Simulation summary

With r²SCAN+rVV10, we obtain for Mo(C₆H₆)₂ on amorphous SiO₂ bearing 2.1 nm⁻² –OSi(CH3)3 and 2.1 nm⁻² OH (non-dissociative adsorption, θ = 0.69 nm⁻²) (remark: one small patch, and a learned potential made the glass; the surface is metastable, as it has a lower form) a net Bader charge of the adsorbate of 0.06 e and a vacuum level shift upon adsorption of -0.48 eV.
Calculations on an O atom (neighbours Ga at 1.80 Å (which has 4 O), Zn at 1.93 Å (4 O), In at 2.15 Å (4 O); 3.04 Å from the defect) at an O vacancy (charge +1; the missing O was bonded to 2 In, 1 Ga and 1 Zn; nearest metals In at 2.0 Å, Zn at 2.2 Å, Ga at 2.3 Å, In at 2.8 Å and Zn at 3.2 Å) in a-InGaZnO₄ with LAK on r²SCAN geometries (remark: a learned potential made the glass; it may ionize in a larger cell; this form is never the stable one in HSE06) yield a s-orbital spin population in the atom's PAW sphere of 0.008 electrons and an on-site p spin magnetisation within the PAW radius of 0.054 electrons.